Simulation summary

formula; space group; case; functional; result
Ag1 Au2 In2 Sn1; P4̄m2; -; DFT (PBEsol); density of states within about 0.4 eV of the Fermi level 0.351 states/eV per atom
Al2 Cr1 Cu1 Ir2 Zr2; P4̄m2; substitutional indium impurity at the iridium site (site 2 of 2), 1-in-8 replacement; r2SCAN+rVV10; "density of states within about 0.4 eV of the Fermi level 0.374 states/eV per atom; spin polarisation near the Fermi level 31.32 %; net spin moment of the cell 9.842 μB; largest spin moment on one atom 3.538 μB"
Al5 Ru1 Ti1; P4/mmm; substitutional zirconium impurity at the titanium site, 1-in-4 replacement; r2SCAN-L; density of states within about 0.4 eV of the Fermi level 0.404 states/eV per atom
Ga1 Hf1 Pt6; P4/mmm; neutral nitrogen interstitial defect, 32 atoms per supercell; HISS; density of states within about 0.4 eV of the Fermi level 0.294 states/eV per atom
CaCu5-type YFe₅; -; substitutional lanthanum impurity at the yttrium site, 1-in-6 replacement; r2SCAN meta-GGA; "density of states within about 0.4 eV of the Fermi level 0.785 states/eV per atom; spin polarisation near the Fermi level -63.50 %; net spin moment of the cell 73.14 μB; largest spin moment on one atom 2.810 μB"
Ag2 Ga1 Sc4 Zn1; R3̄m; substitutional magnesium impurity at the scandium site (next to 4 Ag, 3 Ga and 1 Zn), 1-in-16 replacement; HSE03; density of states within about 0.4 eV of the Fermi level 0.547 states/eV per atom
Cu8 Sb1; I4/mmm; neutral boron interstitial defect, 27 atoms per supercell; HSE06 hybrid DFT; density of states within about 0.4 eV of the Fermi level 0.245 states/eV per atom
Co1 Mg6 Sn2; P6̄2m; neutral tin interstitial, 27 atoms per supercell; v2-sregTM; "density of states within about 0.4 eV of the Fermi level 0.354 states/eV per atom; spin polarisation near the Fermi level -6.37 %; net spin moment of the cell 1.341 μB; largest spin moment on one atom 0.910 μB"
Ge6 Nb2 V1; C222; -; HSE06 hybrid DFT; density of states within about 0.4 eV of the Fermi level 0.314 states/eV per atom
VWIr2; P4/mmm; neutral Ir vacancy, 32-atom cell; DFT (PBEsol); density of states within about 0.4 eV of the Fermi level 0.809 states/eV per atom
MgLa2YO; P4/mmm; -; r2SCAN meta-GGA; density of states within about 0.4 eV of the Fermi level 0.806 states/eV per atom
ordered CaZnSi₀.₅Ge₀.₅; P6̄m2; neutral germanium vacancy, 24 atoms per supercell; HISS; density of states within about 0.4 eV of the Fermi level 0.258 states/eV per atom
La4 Mg3; Cmmm; neutral magnesium vacancy (site 1 of 2), 28 atoms per supercell; rMS-RPBEl; density of states within about 0.4 eV of the Fermi level 1.340 states/eV per atom
N3 Rh1 Sr3; P6₃/m; neutral rhodium vacancy, 28 atoms per supercell; r2SCAN+SOC; density of states within about 0.4 eV of the Fermi level 0.710 states/eV per atom
Hf1 Se6 Ti1 Zr1; Cm; -; rev-vdW-DF2; density of states within about 0.4 eV of the Fermi level 0.249 states/eV per atom
Ta4FeP; P4/mcc; neutral Fe vacancy, 24-atom cell; HSE06 hybrid DFT; density of states within about 0.4 eV of the Fermi level 0.547 states/eV per atom